Simulation summary

| Crystal | Symmetry | Case | Functional | Remark | Result |
|---|---|---|---|---|---|
| monoclinic Al₂GaIn₃As₆ | Cm | Sn_In defect (site 2 of 3), 1 in every 9 substituted | HSE06 | doubtful: it includes the strain energy of another functional's geometry | substitutional energy 1.5 eV |
| hexagonal AgIn₇ | P6̄m2 | - | vdW-DF2 | - | mean density of states in a window of roughly ±0.4 eV centred on E_F 0.452 states/eV per atom |
| BaHfAs2 | R-3m | (11-20) surface, 4.0 Å film | mBEEF | doubtful: it includes the strain energy of another functional's geometry | surface energy 0.5 J/m² |
| rhombohedral Zr₃C | R3̄m | - | r2SCAN | - | volume 19 Å3/atom |
| tetragonal YMgGe | I4/mmm | - | HSE06 | - | computed E_g 0.0 eV |
| orthorhombic Al₃Zn₃Ta₂ | Pmmm | neutral Va_Zn defect (next to 4 Al, 4 Ta and 4 Zn), periodic cell with 32 atoms | r2SCAN | - | mean density of states in a window of roughly ±0.4 eV centred on E_F 0.276 states/eV per atom |
| (001) orthorhombic FeTlBr₄ surface | Pnna | slab thickness = 5.1 Å | r2SCAN | not the ground state | surface energy 0.1 J/m² |
| (101) tetragonal Nb₂TaGe₂ surface | P4/mbm | slab thickness = 9.4 Å | PET-MAD-S 1.6 (machine-learned potential) | - | surface energy 2.0 J/m² |
| Y2Mo2O7 | I41/amd | - | PBEsol | - | a 7.217 angstrom; length of lattice vector c 10.21 angstrom |
| monoclinic PtSSe | Pm | - | rVV10 | - | formation energy per atom -0.4 eV per atom |
| (100) tetragonal SnCuAg₂Te₄ surface | I4̄2m | slab thickness = 15.3 Å | HISS | - | computed E_g 0.0 eV |
| hexagonal GaRuMg₂ | P6₃/mmc | Mn_Ru defect, 1 in every 8 substituted | PET-OMat-S (machine-learned potential) | - | substitutional energy 1.0 eV |